First-principles data

In experiments on AlAs (F-43m), the zone-centre LO phonon is 404 cm⁻¹ (300 K). We ran r2SCANh on zincblende AlAs and found that its highest Γ phonon frequency (with NAC) is 404 cm-1 and its long-wavelength LO phonon frequency ωLO is 404 cm-1.
In experiments on PbSe (Fm-3m), the zone-centre LO phonon is 133 cm⁻¹ (NaCl type, 300 K). When clausthalite (PbSe) is calculated with r2SCAN+D4, the highest Γ phonon frequency (with NAC) is 146 cm-1 and the long-wavelength LO phonon frequency ωLO is 146 cm-1.
When covellite CuS is calculated with r2SCAN0 (remark: the same as without the splitting, since it is a metal in r²SCAN0), the highest Γ phonon frequency (with NAC) is 525 cm-1.
Experimentally, AgBr (Fm-3m) has a zone-centre LO phonon of 138 cm⁻¹ (NaCl type). When rocksalt AgBr (space group Fm-3m) is calculated with r2SCAN meta-GGA, the highest Γ phonon frequency (with NAC) is 127 cm-1 and the long-wavelength LO phonon frequency ωLO is 127 cm-1.
We ran r2SCAN0 on LiYF4 (space group I41/a) and found that its highest Γ phonon frequency (with NAC) is 597 cm-1.
When KPb2Cl5 (space group P21/c) is calculated with revPBE+D3 (remark: it relaxed far from the starting structure), the highest Γ phonon frequency (with NAC) is 225 cm-1.
As measured, CdSe (P63mc) has a zone-centre LO phonon of 26.1 meV (bulk). We ran PBE0 on wurtzite CdSe (space group P63mc) and found that its highest Γ phonon frequency (with NAC) is 205 cm-1.
When Nb2CAs MAX phase (space group P63/mmc) is calculated with rVV10 (remark: the same as without the splitting, since it is a metal in rVV10), the highest Γ phonon frequency (with NAC) is 581 cm-1.
We ran BLYP on double perovskite Ba2MgWO6 and found that its highest Γ phonon frequency (with NAC) is 753 cm-1.
We ran revPBE+D3 on orthorhombic Bi2S3 and found that its highest Γ phonon frequency (with NAC) is 298 cm-1.
When SbSeI (space group Pnma) is calculated with BLYP (remark: it relaxed far from the starting structure), the highest Γ phonon frequency (with NAC) is 213 cm-1.
When Ba2CuTeO6 (space group C2/m) is calculated with RPBE (remark: it relaxed far from the starting structure), the highest Γ phonon frequency (with NAC) is 633 cm-1.
When chalcopyrite ZnSnP2 (space group I-42d) is calculated with r2SCAN0, the highest Γ phonon frequency (with NAC) is 379 cm-1.
We ran PBEsol+U, on the crystal relaxed again in that, with a U of 3.5 eV on Fe on inverse spinel Fe3O4 and found that its highest Γ phonon frequency (with NAC) is 653 cm-1.
We ran revPBE on rhombohedral Bi2Te3 (remark: it relaxed far from the starting structure) and found that its highest Γ phonon frequency (with NAC) is 139 cm-1.
We ran revPBE on chalcopyrite CdSiP2 and found that its highest Γ phonon frequency (with NAC) is 475 cm-1.